tetragonal BaO2 (I4/mmm) was studied in DFT (r2SCAN), where its heat of formation equals -2.09 eV atom⁻¹. Experiment gives it a formation enthalpy of -629.7 kJ/mol (298 K). Na2AgLuBr6 (P-31c) (no spin) was studied in r2SCAN+rVV10, where its heat of formation equals -1.61 eV atom⁻¹. Within DFT (r2SCAN), Ti4C (Cmmm) is found to have a heat of formation of -0.34 eV atom⁻¹. Within r2SCAN+rVV10, WScAs3 (I4/mmm) is found to have a heat of formation of -0.40 eV atom⁻¹. Within DFT (r2SCAN), Sn5C (P-1) is found to have a heat of formation of 0.38 eV atom⁻¹. AgMo(PO4)F2 (P212121) was studied in r2SCAN+rVV10, where its heat of formation equals -2.09 eV atom⁻¹. ordered Ba0.5Sr0.5In2 (P-6m2) was studied in DFT (r2SCAN), where its heat of formation equals -0.63 eV atom⁻¹. Within DFT (r2SCAN), Mn3GeC (Pm-3m) (no spin) is found to have a heat of formation of 0.32 eV atom⁻¹. RuInO3 (P-1) (no spin) was studied in DFT (r2SCAN), where its heat of formation equals -1.26 eV atom⁻¹. Os12Ir5B17 (P3m1) was studied in DFT (r2SCAN), where its heat of formation equals -0.24 eV atom⁻¹. Fe4Al4Si (P4/m) was studied in DFT (r2SCAN), where its heat of formation equals -0.20 eV atom⁻¹. V2GaO6 (Cm) was studied in r2SCAN+U, where its heat of formation equals -2.25 eV atom⁻¹. Within r2SCAN+rVV10, InSc3Se6 (P3m1) is found to have a heat of formation of -1.59 eV atom⁻¹. In3CuTe5 (Cc) was studied in r2SCAN+rVV10, where its heat of formation equals -0.39 eV atom⁻¹. Within r2SCAN+U+rVV10, TiAsO3 (Fmm2) is found to have a heat of formation of -2.28 eV atom⁻¹. Hf3O4 (P21/m) was studied in DFT (r2SCAN), where its heat of formation equals -3.21 eV atom⁻¹. RuFe7O12 (P1) was studied in r2SCAN+U, where its heat of formation equals -1.60 eV atom⁻¹. RuMg3O6 (R-3) was studied in DFT (r2SCAN), where its heat of formation equals -2.12 eV atom⁻¹. GaMn8CsGeSe4 (P4/mmm) was studied in DFT (r2SCAN), where its heat of formation equals -0.66 eV atom⁻¹. Within DFT (r2SCAN), RuB3 (P3m1) is found to have a heat of formation of -0.18 eV atom⁻¹. Within r2SCAN+rVV10, Mg3O2Se (P4/mmm) is found to have a heat of formation of -2.44 eV atom⁻¹. Within r2SCAN+rVV10, HfSiF8 (Pca21) is found to have a heat of formation of -3.73 eV atom⁻¹. Within DFT (r2SCAN), ordered Sc0.25Ga0.75N (Pmn21) (no spin) is found to have a heat of formation of -0.96 eV atom⁻¹. ZrMg2O4 (P2/c) was studied in DFT (r2SCAN), where its heat of formation equals -3.26 eV atom⁻¹.